Simulation summary

r2SCAN+SOC run on trigonal In3PdCa3Ge2 (P31m), As at the Ge position (As_Ge), substituted fraction x = 1/6 (remark: doubtful: the k-mesh, or the interpolation on it, may be too coarse) finished: density of states within about 0.4 eV of the Fermi level = 0.255 states/eV per atom
PET-OMat-S (machine-learned potential) run on FeOs3In12 (Amm2) finished: transverse speed of sound in a polycrystal = 2.321 km/s, elastic Debye temperature = 270.9 K